Calculated properties

Task: estimate the HSE06 result for SrCaSnGeSe4 in P-1.
Answer: volume 27.7 Å^3/atom

Task: estimate the PBEsol result for Mg4Pt2PdIn in R-3m (on the lattice of Mg4Pt2PdAg).
Answer: stiffness matrix element C33 231.0 GPa, stiffness matrix element C44 36.26 GPa, Poisson's ratio (Hill) 0.351, longitudinal sound velocity v_l (polycrystalline) 4.374 km s⁻¹, transverse sound velocity v_t of the polycrystalline aggregate 2.093 km s⁻¹ and θ_D from the mean sound velocity 278.7 K

Q: What does r2SCAN give for SbGaH₆ in Fm3̄m?
A: The volume is 13.0 Å^3/atom.

Task: estimate the rVV10 result for Mn₅Ga₂Al in I4/mmm (remark: not the ground state).
Answer: orbital magnetic moment of the most magnetic element 0.034 μ_B, Poisson's ratio (Hill) 0.309, longitudinal sound velocity v_l (polycrystalline) 5.828 km s⁻¹, transverse sound velocity v_t of the polycrystalline aggregate 3.066 km s⁻¹ and θ_D from the mean sound velocity 435.9 K

Task: estimate the PBEsol result for Cs₃In₃As₂ in R3̄m.
Answer: volume 33.5 Å^3/atom

Task: estimate the HSE06 result for Cu₂ZnGeS₄ in Aem2 (remark: doubtful: it includes the strain energy of another functional's geometry).
Answer: energy relative to the I4̄ ordering 9.876 meV/atom

Task: estimate the PET-OMat-S (machine-learned potential) result for Mg₃Cu₄Sn in I4/mmm.
Answer: lowest q = 0 optical phonon frequency ν_opt (minus sign if imaginary) 62.89 cm^-1

Q: What does optB88-vdW give for SrCa₄Ag₅ in P4/mmm (+1% biaxial strain in the (001) plane, other dimensions held) (remark: doubtful)?
A: The DOS within ~0.2 eV of E_F is 0.708 states/eV per atom.

Q: What does r2SCAN give for Sc₂TiSbO₆ in R3?
A: The formation energy per atom is -2.98 eV atom⁻¹.

Task: estimate the r2SCAN result for HfIrGa₅ in P4/mmm.
Answer: lattice parameter a 4.219 Å, unit-cell parameter c 6.628 Å, theoretical density 10.13 g cm⁻³ and ⟨d_NN⟩ 2.617 Å

Task: estimate the PBEsol result for Ti₃Se₄ in C2/m (+1.2% shear strain between [010] and [001]).
Answer: ⟨d_NN⟩ 2.537 Å, shortest Se nearest-neighbour distance 2.515 Å and maximum distance from Se to its first-shell neighbors 2.716 Å

Q: What does EAM (force field) give for Ti₄MoCo in Cmmm?
A: The incompressibility is 130 GPa.

Task: estimate the PBEsol result for Ag4Ge in P4/nbm (remark: doubtful: two programs disagree under PBEsol).
Answer: volume 17.5 Å^3/atom

Task: estimate the PBEsol result for Nb₃VAu₂ in P1.
Answer: DOS within ~0.2 eV of E_F 0.682 states/eV per atom

Task: estimate the B1WC result for MgTiIrAl in F4̄3m.
Answer: incompressibility 169 GPa

Task: estimate the HSE06 result for TiFePtZn in F-43m (remark: doubtful: it includes the strain energy of another functional's geometry).
Answer: formation energy per atom -0.38 eV atom⁻¹